## monoclinic HfO2 (P21/c), Nb on Hf's site next to interstitial H, charge 0
DFT-r2SCAN results
remark: such values missed their lab check, which had only other elements; the frozen core may make Hf's shifts 10 to 20% too large
initial-state Hf 4f binding-energy shift from the perfect crystal (one atom 2.8 Å from the defect's centre): 0.12 eV
initial-state Hf 4f binding-energy shift from the perfect crystal (one atom 3.2 Å from the defect's centre): -0.01 eV
initial-state Hf 4f binding-energy shift from the perfect crystal (one atom 3.4 Å from the defect's centre): 0.03 eV
initial-state Hf 4f binding-energy shift from the perfect crystal (one atom 3.6 Å from the defect's centre): 0.12 eV
initial-state Hf 4f binding-energy shift from the perfect crystal (one atom 3.7 Å from the defect's centre, the lower in value of 2 sorts there): -0.15 eV
initial-state Hf 4f binding-energy shift from the perfect crystal (one atom 3.7 Å from the defect's centre, the higher in value of 2 sorts there): 0.01 eV

## zircon-type HfSiO$_4$, titanium-hydrogen pair (Ti$_{\mathrm{Hf}}$–H$_{\mathrm{i}}$), in the q = +1 charge state
DFT-r2SCAN results
remark: such values missed their lab check, which had only other elements
initial-state Hf 4f binding-energy shift from the perfect crystal (one atom 3.2 Å from the defect's centre): 0.37 eV